DFT results

| Formula | Space group | System | Theory | Remark | Result |
|---|---|---|---|---|---|
| the gas-phase dissociative ionization e⁻ + V(NH2)3 → V(NH2)2 + NH2⁺ + 2 e⁻ | - | - | CCSD(T)//ωB97X-D3(BJ) | not checked against measurements | E_th (thermochemical, 0 K) 14.70 eV |
| low-density non-crystalline InGaZnO4 (mass density 4.75 g/cm³) | - | Ga atom (with a share of the trapped electrons; neighbours O at 1.77, 1.83 and 1.84 Å; nearest metal Zn at 2.75 Å; 1.71 Å from the defect) at an O vacancy (charge 0; the missing O was bonded to 1 In, 1 Ga and 1 Zn; nearest metals In at 1.6 Å, Ga at 1.7 Å, Zn at 1.8 Å, In at 3.7 Å and Zn at 4.0 Å) | r2SCAN | such values missed their lab check; a learned potential made the glass; the sign means little, as η is near 1 | ⁷¹Ga quadrupole coupling constant (C_Q) -23.5 MHz; EFG asymmetry parameter η 0.90 |
| Ru(CH2CHCHCH2)* → Ru(CH2CHCHCH)* + H* on Ru(10-11) | - | - | RPBE//rev-vdW-DF2 | this method puts whole depositions too far uphill | reaction energy with each species adsorbed separately -0.26 eV |
| N2H4* on Ir(111) | - | - | detailed balance with unit sticking on RPBE//rev-vdW-DF2 | the same calculation in rev-vdW-DF2 missed its lab check on binding energies | desorption rate constant at 200 °C, log10(k/s⁻¹) 10.3; desorption rate constant at 300 °C, log10(k/s⁻¹) 11.4; desorption rate constant at 400 °C, log10(k/s⁻¹) 12.2 |
| the reaction NiCp(NO)* + O* → Ni(cyclo[CCHCHCHCH])(NO)* + OH* on Ni(111) | - | - | harmonic transition-state theory on rev-vdW-DF2 | this method missed its lab check on barriers | log10 k_fwd (s⁻¹ per site, unit coverages) at 200 °C 1.5; log10 k_fwd (s⁻¹ per site, unit coverages) at 300 °C 3.4; log10 k_fwd (s⁻¹ per site, unit coverages) at 400 °C 4.8 |
| reaction CO* → C* + O* on Si-terminated CoSi2(111) precovered with 3.6 CO per nm² | - | 1.12 nm² cell | rev-vdW-DF2 | this method missed its lab check on clean surfaces' barriers | barrier height from the adsorbed reactant to the transition state 2.19 eV; reverse barrier referenced to the products adsorbed separately 0.57 eV; E_a,app (from the gas-phase reactant) 1.28 eV; transition-state destabilisation relative to the clean surface, both energies referenced to the gas (positive = less stable) 0.66 eV |
| amorphous indium gallium zinc oxide with an atomic ratio of In:Ga:Zn = 3:1:2 | - | Zn atom (bonded to 4 O; 3.62 Å from the defect) at interstitial H (charge +1; as a hydroxyl; nearest metals Zn at 2.4 Å, In at 2.7 Å, In at 2.7 Å, In at 2.7 Å and Ga at 3.4 Å) | r2SCAN | such values missed their lab check; a learned potential made the glass | ⁶⁷Zn C_Q 19.8 MHz; EFG asymmetry parameter η 0.80 |
| acetylacetone (enol) adsorbed on Ge(100)-(2×1), with one H on each dimer atom | - | coverage 0.78 per nm², intact | r2SCAN+rVV10 | - | net Bader charge of the adsorbate -0.04 e; adsorbate-induced shift of the vacuum level -0.78 eV |
| the gas-phase dissociative ionization e⁻ + Fe(OH)(Me-amd) → Fe(Me-amd) + OH⁺ + 2 e⁻ | - | Me-amd: N,N'-dimethylacetamidinato | B2GP-PLYP-D3(BJ)//ωB97X-D3(BJ) | not checked against measurements; a ground state's spin is unsure | E_th (thermochemical, 0 K) 17.63 eV |
| isolated neutral O–F diatomic system | - | lowest electronic state found, head-on collision, by centre-of-mass energy | scalar-relativistic PBE0 | not checked against measurements | turning-point distance for a collision energy of 3000 eV 0.1465 Å |
| amorphous In-Ga-Zn oxide (In:Ga:Zn = 1:1:4) | - | In atom (bonded to 5 O; 3.86 Å from the defect) at interstitial H (charge +1; as a hydroxyl; nearest metals Zn at 2.3 Å, Zn at 2.4 Å, Zn at 2.4 Å, In at 2.5 Å and Zn at 2.6 Å) | HSE06 on r2SCAN geometries | such values missed their lab check, which had only other elements; a learned potential made the glass; includes a lasting rearrangement of the glass | ¹¹⁵In C_Q 337 MHz |
| gas-phase oxidative addition WCp2 + CH3OH → WH(CH3O)Cp2 | - | - | r2SCAN-D4//ωB97X-D3(BJ) | the same calculation in ωB97M-V missed its lab check on activation energies; strong spin-orbit coupling is left out | 298 K activation enthalpy for the triplet channel measured from the separated-reactant asymptote 77.7 kJ mol⁻¹ |
| BHOH* → BOH* + H* on Mo(321) | - | - | optB88-vdW//rev-vdW-DF2 | not checked against measurements | reaction energy with each species adsorbed separately -0.32 eV |
| Zn/Hf co-doped rocksalt GaN with 4.17% Zn and 4.17% Hf on the cation sites | - | stress-free, one quasi-random Ga44Zn2Hf2N48 cell | HSE06 on r2SCAN+rVV10 geometries | the same calculation in r2SCAN+rVV10 missed its lab check | ΔE vs. wurtzite (B4) 857.9 meV per formula unit |
| a regular Al-O bond near the interface of amorphous Al2O3 on amorphous InGa3Zn2O8 | - | 0.8 Å into the amorphous Al2O3 from interface 2, total charge 0, reaction: Al-O + H2 → Al-H + H-O | r2SCAN | one path at one site in one model; only H's modes are counted, with one too many at the saddle; not checked against measurements | ΔZPE of the forward barrier for H -0.034 eV; ZPE correction to the forward barrier (D) -0.024 eV; zero-point energy correction to the reverse barrier for hydrogen -0.067 eV; zero-point shift of the backward barrier, ²H -0.048 eV; zero-point energy of the products minus that of the reactants, with hydrogen 0.033 eV; change in reaction energy due to zero-point energy, deuterated 0.024 eV |
| a-Si3N4 with 4.3 NH2/nm² and 4.3 NH/nm² | - | MoCl5 adsorbed on a full inhibitor layer of benzoic acid (bound by PhCOOH + NH2* → C7H5O2* + NH3; 4.3 per nm²), 1.16 nm² cell | rev-vdW-DF2//r2SCAN+rVV10 | not checked against measurements; one patch of a glass that a learned potential made; the slab has a lower form | molecular adsorption energy (negative if bound) -0.59 eV |
| Ti at the coincidence interface of Ru(0001) with Al-terminated α-Al2O3(0001) | - | one solute atom per 0.76 nm², matched at 3:1 surface cells, rotated by 30°, Al2O3 strained by -1.6% and -1.6% | PBEsol | not checked against measurements; an idealized interface, with no sites tried inside the Al2O3; the cell's two interfaces act on each other across the thin layer | segregation energy at the preferred site with respect to the substitutional position in bulk Ru (negative = exothermic) -0.70 eV |
| alpha-OSn | No. 129 | F replacing O | r2SCAN+rVV10 with HSE06 band edges | this method missed its lab check | maximum stable charge state, q_max 1 e; lowest charge state that is stable 0.00 e |
| Cu2O(100) with 5.6 bridging OH per nm² (a model of copper's native oxide) | - | reaction [C4H9S]* + Ru(tmm)(CO)3 → [C4H9S]Ru(tmm)(CO)2* + CO (Ru(tmm)(CO)3 = tricarbonyl(trimethylenemethane)ruthenium) at a full inhibitor layer of butanethiol (bound by BuSH + OH* → C4H9S* + H2O; 5.6 per nm²), less one molecule per cell,, 1.43 nm² cell | HSE06-D3(BJ)//r2SCAN+rVV10 | not checked against measurements; from a constrained structure, not a true saddle | transition-state energy referenced to the reactants at infinite separation 3.93 eV; reaction barrier from the adsorbed state 4.46 eV |
| Al segregated at the Σ7 (321)[-111] symmetric tilt grain boundary in fcc Cu | - | substituting for Cu 1.8 Å from the boundary plane, one solute atom per 0.96 nm² | r2SCAN | this method missed its lab check | ΔE_seg (bulk Cu substitutional reference, negative = exothermic segregation) -0.09 eV |
| the reaction SiBr3Cl* → SiBr2Cl* + Br* on Si-terminated C49-TiSi2(021) (axes a < c < b) | - | - | rev-vdW-DF2 | not checked against measurements | reaction energy with each species adsorbed separately -1.37 eV |
| a free-standing (100) film of 6 cation layers cut from polar orthorhombic (Pca21) Hf0.5Zr0.5O2 | - | polar axis c, Hf and Zr in alternate planes, 1×2 cell, bare, doped with 2 Y for Hf and 1 O vacancy per 51 Å² cell, dopants in the outermost cation layer at the face with the lower vacuum level before doping | LDA on r2SCAN+rVV10 geometries | not checked against measurements; the doped film is only metastable | dopant solution energy (bixbyite Y2O3 consumed, monoclinic HfO2 formed) -0.083 eV per Y; change with doping in E_vac(high) − E_vac(low), with high and low denoting the faces as ranked before doping 1.16 eV |
| 2×1-reconstructed Si(001), otherwise H-terminated | - | reaction Ge2H6(g) → GeH3* + GeH3* (dissociative adsorption; GeH3 goes to the Si atom and GeH3 to the P atom) at the two atoms of one dimer (bare Si and bare P), 2.36 nm² cell | r2SCAN+rVV10 | - | product-state bond length of the newly formed Ge–Si bond 2.38 Å; product-state bond length of the newly formed Ge–P bond 2.32 Å |
| the gas-phase reaction GaH2(NEt2) → GaH2(NHEt) + C2H4 | - | - | ωB97M(2)//ωB97M-V | not checked against measurements | single-step enthalpy barrier at 298 K 301.0 kJ mol⁻¹ |
| amorphous indium gallium zinc oxide with an atomic ratio of In:Ga:Zn = 3:1:1 | - | O atom (neighbours Ga at 1.85 Å (which has 3 O), Ga at 1.89 Å (4 O), In at 2.24 Å (4 O); 2.6 Å from the defect) at an O vacancy holding one H (charge 0; as H on metal; the missing O was bonded to 2 In, 1 Ga and 1 Zn; nearest metals In at 2.0 Å, In at 2.1 Å, In at 2.5 Å, Zn at 2.6 Å and Ga at 3.2 Å) | HSE06 on r2SCAN geometries | not checked against measurements; a learned potential made the glass; this form is never the stable one in HSE06 | isotropic ¹⁷O hyperfine constant a_iso -51.8 MHz; ¹⁷O hyperfine principal value (smallest in magnitude) -42.9 MHz; principal ¹⁷O hyperfine coupling constant of intermediate magnitude -43.6 MHz; principal ¹⁷O hyperfine coupling constant of largest magnitude -68.9 MHz |
| NiAl(110) with 4.3 Br per square nanometre adsorbed on its terrace | - | etch step *AlBr + *Br → AlBr2(g) (the Al is an adatom, and takes Br from the terrace), 0.92 nm² cell | RPBE//r2SCAN+rVV10 | not checked against measurements; the open-shell product is less sure | reaction energy including product desorption 1.92 eV; product desorption energy 2.26 eV; energy cost of releasing the gaseous product from its lowest adsorbed form found 2.26 eV |
| MoSi2 | - | (2 1 -3) facet, C11b structure, unreconstructed, vicinal to (110) | r2SCAN+rVV10 on rescaled PBEsol geometries | not checked against measurements | specific surface energy 2.82 J/m² |
| gaseous MoSF4 | - | name: tetrafluorosulfidomolybdenum | binary-encounter-Bethe (BEB) theory on Hartree-Fock orbitals with an ωB97M-V threshold | not checked against measurements; Hartree-Fock's electronic state may differ from DFT's | peak total electron-impact ionisation cross-section 9.88 Å²; electron energy at the ionization cross section maximum 104 eV |
| α-cristobalite SiO2(101) surface with 4.9 single silanol groups per nm² | - | band of the Si-O stretch of OH bonded to Hf and Si (mixed with the motion of the slab's own bonds; one mode per cell) at the reacting site before the step Hf-O-H* + SiCl4 → Hf-O-SiCl3* + HCl (earlier: HfCl4 binds at O-H and loses Cl as HCl, then H2O replaces the grafted group's Cl with OH, releasing HCl (three times)), 1.6 nm² cell | r2SCAN+rVV10 | such values missed their lab check in r2SCAN+rVV10 | harmonic frequency ω 857 1/cm |
| aqueous Si-N bond scission in Si(NHSiH3)(OH)2-NHSiH3 (a cluster representing silicon nitride) by HF in the presence of H3O⁺ | - | 3 further explicit waters, etchant at 1 mol/L, its parts already together, associative path | LC-ωPBE-D3(BJ)/SMD//B3LYP-D4 | this method missed its lab check; the change with temperature is unreliable; rough, as its top isn't a saddle; ωB97M-V's Si-N barriers are far below those from measured etch rates | log10 of the Eyring rate constant per bond (s⁻¹) at 80 °C and 1 M preassociated etchant 6.5 |
| Ga-Zn-O in the amorphous phase (Ga:Zn at. ratio 1:1) | - | Ga atom (bonded to 5 O; to 4 O without the defect; 2.39 Å from the defect) at an O vacancy holding two H (charge +2; as one H on metal and a hydroxyl; the missing O was bonded to 2 Ga and 2 Zn; nearest metals Ga at 1.8 Å, Zn at 2.6 Å, Zn at 2.9 Å, Ga at 3.0 Å and Zn at 3.1 Å) | HSE06 on r2SCAN geometries | such values missed their lab check; a learned potential made the glass | ⁷¹Ga quadrupole coupling constant (C_Q) 19.5 MHz |
| gas-phase dissociative ionization e⁻ + Ti(OEt)4 → Ti(OEt)3 + OEt⁺ (rearranged) + 2 e⁻ | - | - | PBE0-D3(BJ)//ωB97X-D3(BJ) | not checked against measurements | E_th (thermochemical, 0 K) 10.24 eV |